## LaAlO3 in P3m1, on the lattice of LaScO3
PBEsol0 results
theoretical E_gap: 3.81 eV
lab value: unstrained LaAlO3 (amorphous): band gap 5.6 eV

## PtRuGeSi in Pm, monoclinic
PBEsol results
average volume per atom: 14.6 Å3/atom